| compound | case | theory | remark | result |
|---|---|---|---|---|
| Si4O5N2 on Si(001) | Si dangling bond (backed by three Si, a centre of the Pb family) near the interface, 0.9 Å into the Si from interface 1, total charge +1, reaction: among the atoms of Si-H + H in a bond of the channel, a step that breaks Si-H and Si-H and forms Si-Si and H-H | HSE06 hybrid DFT | one path at one site in one model; a more direct path may be much lower; the H2 is bound to the site; this method missed its lab check | forward barrier height 1.00 eV |
| a regular Ga-O bond near the interface of amorphous HfO2 on amorphous InGaZnO4 | 1.4 Å into the amorphous InGaZnO4 from interface 1, total charge 0, reaction: among the atoms of Ga-O + HF, a step that breaks Ga-O, In-O, In-O, In-O, In-F, In-O, In-O, Zn-O, Zn-O, O-Hf, O-Hf and Hf-O and forms Ga-F, Ga-O, Ga-O, Ga-O, In-O, In-O, In-O, In-O, Zn-O, O-Hf, Hf-O, Hf-O and Hf-H | r²SCAN+rVV10 | one path at one site in one model; a more direct path may be much lower; may include a change elsewhere in the stack; not checked against measurements | forward barrier height 1.33 eV; energy of the transition state relative to the final state 0.18 eV |